Calculations on the (0 1 0) GaAl2B2N5 surface (space group Imm2) (21.4 Å film) with MACE-MPA-0 (machine-learned potential) yield a surface energy of 2.4 J m-2. Calculations on the (11-20) BaYPd2Ga2 surface (space group P-3m1) (6.8 Å film) with HISS (remark: doubtful: it includes the strain energy of another functional's geometry) yield a surface energy of 1.0 J m-2. With PBEsol, we obtain for the (1 1 0) ScAgCuIn surface (space group F-43m) (13.8 Å film) a surface energy of 1.4 J m-2. With r²SCAN+rVV10, we obtain for the (10-10) Pd5Ni surface (space group R32) (8.1 Å film) (remark: doubtful: it includes the strain energy of another functional's geometry) a surface energy of 2.0 J m-2. With LDA, we obtain for the (10-11) surface of YTi6Sn4 (space group R-3m) (14.5 Å film) (remark: doubtful: it includes the strain energy of another functional's geometry) a surface energy of 1.8 J m-2. Calculations on the (001) surface of Pt2Ni5Ga2 (space group C2/m) (11.0 Å film) with OFR2 (remark: doubtful: it includes the strain energy of another functional's geometry) yield a surface energy of 1.7 J m-2. Calculations on the (0 0 1) NbPtAu surface (space group Cmcm) (6.9 Å film) with SevenNet-l3i5 (machine-learned potential) yield a surface energy of 1.3 J m-2. With PBEsol, we obtain for the (0 1 0) ReFeP surface (space group Pnma) (3.7 Å film) a surface energy of 2.8 J m-2. With HSE06, we obtain for the (10-11) LaY4Al2 surface (space group R-3m) (13.5 Å film) (remark: doubtful: it includes the strain energy of another functional's geometry) a surface energy of 1.0 J m-2. Calculations on the (1 1 0) PdAg4Zn5 surface (space group P4/mmm) (8.8 Å film) with r2SCAN yield a surface energy of 1.0 J m-2. Calculations on the (010) surface of TiBi2 (space group Fddd) (7.6 Å film) with r²SCAN+D3(BJ)-ATM yield a surface energy of 0.9 J m-2. With HSE06, we obtain for the (0 0 1) Pd8CuGe2 surface (space group Immm) (17.2 Å film) (remark: doubtful: it includes the strain energy of another functional's geometry) a surface energy of 1.4 J m-2.